Calculated properties

We ran HSE06 on an O vacancy next to 2 substitutional N on 2 neighboring O sites, near the interface of amorphous HfO$_2$ on amorphous SiO$_2$ (d$_{int}$ = 1.2 Å (in a-HfO$_2$, from interface #1)) (remark: one site in one model; a metastable level; involves a charge at which two N have bonded as N2 or its anion; the defect moves or rebonds away from this site; includes a wider rearrangement of the stack; this method missed its lab check) and found that its transition level above valence band of amorphous HfO2 (+3/+2) is 2.56 eV and its transition level above valence band of amorphous HfO2 (+2/+1) is 3.01 eV.